DFT results

[PBE] WRuO₄ (No. 65), (100) slab, t_film = 10.1 Å (remark: doubtful: it includes the strain energy of another functional's geometry): surface energy = 1.55 J/m2